DFT results

With r2SCAN meta-GGA, we obtain for Y<sub>4</sub>Ag<sub>2</sub>AuAl [R-3m] a volume of 23.6 Å³ per atom.